an O vacancy holding one H in amorphous In-Al oxide (In:Al = 2:1) by HSE06 (remark: a learned potential made the glass; not checked against measurements; the RPA puts such levels lower in energy; some of its traps are shallow in r2SCAN, and may ionise in a larger cell; at some sites another trap is over 1 eV lower) -> site-to-site standard deviation of the +1/-1 thermodynamic transition level 0.37 eV, standard deviation among sites of the charge-state transition level (+1/-1), after any energetically downhill hop in either charge state 0.36 eV
t-tellurium, substitutional Ge (GeTe), atoms exchanged with reservoirs of the pure elements by HSE06 (remark: an unsure finite-size correction; not checked against measurements) -> defect formation enthalpy with the Fermi energy at midgap 0.61 eV
diamond (carbon), substitutional Zr (ZrC), charge +1, spin 1/2, about Cs symmetry, nucleus: C with 3 C at 1.46 to 1.53 Å and 1 Zr at 1.90 Å, with the most spin, mean of 2 alike by HSE06 -> smallest-magnitude principal value of the ¹³C hyperfine tensor 3.77 MHz, principal ¹³C hyperfine coupling constant of intermediate magnitude 4.08 MHz, ¹³C hyperfine tensor eigenvalue with the largest absolute value 102 MHz, core-polarization contribution to the ¹³C isotropic hyperfine coupling constant -38.4 MHz
bare Au(111), ordered monolayer of the alcohol C18H38O (R-OH → RO* + ½ H2, R = octadecyl), 4.58 molecules per nm², 1 per cell by rev-vdW-DF2 (remark: this kind of calculation missed its lab check; such changes were mostly too negative; without the herringbone reconstruction) -> work function shift ΔΦ on coating -0.93 eV
magnesium substituted on a Ti site at the CSL interface between C54-type TiSi<sub>2</sub>(001) and Si-terminated 3C-SiC(111), one solute atom per 0.59 nm², matched at 3:7 surface cells, rotated by 10.7°, SiC strained by 1.6% and 1%, with a the shortest axis and c the longest by r²SCAN (remark: not checked against measurements; an idealized interface, with no sites tried inside the SiC) -> lowest segregation energy, referenced to a substitutional site in bulk TiSi<sub>2</sub> (negative values favour segregation) -1.28 eV
F-43m phase of AlAs with Cd-for-Al substitution at 6.25% of the Al positions (doping level 1.4×10²¹ cm⁻³), periodic neutral impurities, r2SCAN lattice of the undoped host, spin-orbit coupling neglected by r²SCAN (remark: the same calculation in HSE06 missed its lab check) -> optical effective mass of the undoped host at the same hole concentration in the rigid-band approximation 0.578 mₑ, unscreened ħω_p (undoped host, rigid bands, same hole concentration) 1.80 eV
amorphous phase of In-Ga-Zn-O with 1:3:6 cation stoichiometry, Ga atom (bonded to 3 O; to 4 O without the defect; 1.26 Å from the defect) at an O vacancy with one H 4.0 Å away (charge -1; as H on metal; the missing O was bonded to 2 Ga and 2 Zn; the metals nearest to the vacant site are Ga at 1.3 Å, Zn at 1.8 Å, Zn at 2.0 Å, Zn at 3.1 Å and Ga at 3.6 Å) by r²SCAN (remark: not checked against measurements; a learned potential made the glass; metals trap two of the electrons, and in HSE06 such forms are almost never as stable as charge +1; includes a lasting rearrangement of the glass; without the cell's charged background, about 0.2 eV higher per unit of positive charge; with the core hole its sign may differ) -> initial-state Ga 1s core-level binding energy shift relative to the Ga average in the defect-free film 0.11 eV, Ga 1s BE shift (initial state only, same atom, defective minus pristine) 0.28 eV
reaction cyclo[C(CH3)(Si)CHCHCHCH]* → (MeCp)* + Si* on Sc/Si-terminated ScSi(010) (axes c < a < b) by rev-vdW-DF2 (remark: not checked against measurements) -> reaction energy E<sub>rxn</sub>, non-interacting separate adsorbates -1.65 eV
amorphous In-Ga mixed oxide with a molar In-to-Ga ratio of 1:5, O atom (bonded to 3 Ga at 1.87 to 2.03 Å), quenched, defect-free, sample ID 5 by r²SCAN (remark: such values missed their lab check; a learned potential made the glass) -> electric quadrupole coupling constant C_Q of the O-17 nucleus 5.36 MHz, EFG asymmetry parameter η 0.45
N_O point defect close to the interface of amorphous SiO<sub>2</sub> on amorphous InGaZnO<sub>4</sub>, layer: amorphous InGaZnO<sub>4</sub>, distance from interface 1: 1.3 Å, bonded atoms: 1 Ga + 2 In by HSE06 (remark: one site in one model; the glass itself may hold the carrier; includes a wider rearrangement of the stack; a lower state of another sort isn't counted; not converged with the cell's size; an unsure charge correction; this method missed its lab check) -> thermodynamic charge-state transition energy (+5/0) measured from the valence band top of amorphous InGaZnO<sub>4</sub> 1.95 eV, trap level (+5/0) below E<sub>C</sub> of a-InGaZnO<sub>4</sub> 0.68 eV, thermodynamic charge-state transition energy (+5/0) measured from the valence band top of amorphous SiO<sub>2</sub> 2.32 eV, trap level (+5/0) below E<sub>C</sub> of a-SiO<sub>2</sub> 5.15 eV
antipolar orthorhombic (Pbca) ZrO2 with Si on 6.25% of the cation sites and Sn on 6.25% of the cation sites, stress-free, one quasi-random Zr28Si2Sn2O64 cell by r2SCAN+rVV10 -> effective coordination number of oxygen 3.2, mean bond length around O 2.096 Å
ordered Hf<sub>0.5</sub>Zr<sub>0.5</sub>O<sub>2</sub> (No. 7), Hf-site Co (CoHf), polar orthorhombic phase, Hf and Zr in alternate (001) planes, charge -1, spin 2, about C1 symmetry, nucleus: Hf with 7 O at 2.02 to 2.31 Å, 3.7 Å from the atom with the most spin by HSE06 -> integrated spin magnetization in the atom's Voronoi volume 0.004 electrons, l = 1 component of the spin population in the atom's PAW sphere 0.001 electrons, N<sub>d</sub>↑ − N<sub>d</sub>↓ in the atom's PAW sphere 0.002 electrons